First-principles data

SevenNet-0+D3(BJ) (machine-learned potential) run on Ga₂InAlS₄Se₂ (P1, triclinic) finished: formation energy = -0.76 eV/atom
r2SCAN+SOC run on Nb₂MoHfGe₂ (I4mm, tetragonal) finished: formation energy = -0.37 eV/atom
optB88-vdW run on Ag₂Ti (P4/nmm, tetragonal) (remark: doubtful: it includes the strain energy of another functional's geometry) finished: formation energy = -0.03 eV/atom
r2SCAN+SOC run on Mg2PtCu (P4/mmm) finished: formation energy = -0.47 eV/atom
DFT-HSE06 run on NiMgS2 (P-4m2) (remark: doubtful: it includes the strain energy of another functional's geometry) finished: formation energy = -0.72 eV/atom
WC run on HgLi₂GeS₂Te₂ (Fmm2, orthorhombic) (remark: doubtful: it includes the strain energy of another functional's geometry) finished: formation energy = -0.55 eV/atom
DFT-r2SCAN run on ordered W₀.₅Mo₀.₅Pt (I4/mmm, tetragonal) finished: formation energy = -0.23 eV/atom
DFT (LDA) run on HfRb₂Cl₄Br₂ (I4/mmm, tetragonal) finished: formation energy = -2.11 eV/atom